First-principles data

## amorphous phase of InGaZnO$_{4}$ (3 K/ps quench), In atom (bonded to 6 O; 2.75 Å from the defect) at interstitial H (charge +1; as a hydroxyl; nearest metals Zn at 2.6 Å, Ga at 2.6 Å, Zn at 2.7 Å, In at 2.8 Å and In at 3.2 Å)
HSE06 on r²SCAN geometries results
remark: such values missed their lab check, which had only other elements; a learned potential made the glass; includes a lasting rearrangement of the glass
¹¹⁵In NQCC (C_Q): 221 MHz

## B-for-Si substitution at the (110) twin boundary of MnP-structure NiSi, 1.47 solute atoms per nm²
r2SCAN meta-GGA results
shortest boron-nickel distance: 2.17 angstrom
shortest boron-silicon distance: 2.36 angstrom
Bader partial charge on the B solute: -0.27 e
expansion normal to the boundary relative to the clean boundary: -0.08 angstrom

## pentatitanium trisilicide (space group P6$_{3}$/mcm, no. 193), silicon-site nitrogen (N$_\text{Si}$)
r2SCAN meta-GGA results
relaxation volume in a 192-site supercell: -9.3 Å^3
shortest defect–Ti distance: 2.01 angstrom
off-centre displacement of the N defect atom from its site: 0.64 angstrom

## amorphous Ga-Zn oxide (Ga:Zn = 1:1), Zn atom (bonded to 4 O; 2.57 Å from the defect) at interstitial H (charge +1; as a hydroxyl; nearest metals Ga at 2.4 Å, Ga at 2.6 Å, Zn at 2.6 Å, Zn at 2.6 Å and Zn at 2.6 Å)
r2SCAN meta-GGA results
remark: not checked against measurements; a learned potential made the glass; includes a lasting rearrangement of the glass; without the cell's charged background, about 0.2 eV higher per unit of positive charge; with the core hole its sign may differ
initial-state chemical shift of the Zn 1s binding energy from its mean in the defect-free film: -0.10 eV
initial-state ΔBE(Zn 1s) vs. the same atom without the defect: -0.40 eV

## (101) face of alpha-cristobalite SiO$_{2}$ carrying 4.9 hydroxyls per square nanometre as single silanols, intact adsorbed acetone, coverage 0.61 per nm²
r²SCAN on r²SCAN+rVV10 geometries results
adsorbate-induced vacuum level shift relative to the adsorbate-free surface: -0.57 eV

## F replacing O in the TiN(001) / a-HfO$_{2}$ / TiN(001) stack with 5.2 O atoms per nm² in excess, 1.9 Å from the electrode's outer plane at interface 1, at a site bonded to 1 Hf + 1 Ti, 8.6×10¹³ per cm²
r2SCAN meta-GGA results
remark: one site in one model; not checked against measurements
defect formation energy at the electrode Fermi level, referenced to F$_{2}$ and O$_{2}$ molecules: -1.05 eV

## clean Ru(0001) surface, reaction MoOF4 → MoOF3* + F*, 1.01 nm² cell
r²SCAN+rVV10 results
remark: this method missed its lab check on barriers; a higher saddle may lie on the way
transition-state energy relative to the separated reactants: -2.27 eV

## aqueous cleavage of the Si-O bond of Si(OH)3-OAs(OH)2 (a cluster model of arsenic-doped oxide) by F⁻, 3 further explicit waters, etchant at 1 mol/L, associative path
PBE0-D3(BJ)/SMD//B3LYP-D4 results
remark: this method missed its lab check; the change with temperature is unreliable
lg(k/s⁻¹) per bond from Eyring theory at 80 °C and c(etchant) = 1 mol/L: 4.5

## P-doped Σ7 (321)[$\bar{1}$11] symmetric tilt grain boundary in fcc Rh, substituting for Rh 1.4 Å from the boundary plane, one solute atom per 0.81 nm²
r2SCAN meta-GGA results
remark: this method missed its lab check
E$_{seg}$ relative to a substitutional site in bulk Rh (negative if bound): -0.81 eV

## bond scission in a free SiCl(OH) molecule to form SiCl and OH
ωB97M-V//ωB97X-D3(BJ) results
remark: not checked against measurements
BDE at 0 K: 5.37 eV

## hydroxyl-terminated α-Al$_{2}$O$_{3}$(0001) at a bridging OH coverage of 15.3 nm⁻², Hf atom (in Cl3Hf; bonded to 3 Cl, and to 3 O of the surface) of the adsorbed product of the step O-H* + HfCl4 → O-HfCl3* + HCl, coverage 0.73 per nm²
PBEsol ΔSCF on r²SCAN+rVV10 geometries results
remark: its lab check passed, but had no case like this; its calibration, in a metal, may not carry over; the product may have lower forms; less sure for a transition metal in a compound
BE(Hf 4f7/2) relative to E$_{vac}$ of the surface prior to adsorption (single-line experimental calibration): 20.67 eV

## cerium-doped tetragonal-phase HfO$_{2}$ (P42/nmc), doping level 6.25% of cation sites, clamped to the polar phase's (111) plane at 0% biaxial strain, in its own lowest orientation, one quasi-random Hf30Ce2O64 cell
DFT (PBEsol) results
remark: the same calculation in r2SCAN+rVV10 missed its lab check; functionals disagree widely
mean static dielectric constant at fixed strain: 78.4
static relative permittivity perpendicular to the film plane, strain held fixed, 4-fold axis inclined about 55° to the normal: 85.9
lowest principal static dielectric constant at constant strain: 19.6
second-largest principal static permittivity at constant strain: 92.6
maximum principal value of the clamped static dielectric tensor (constant strain): 122.9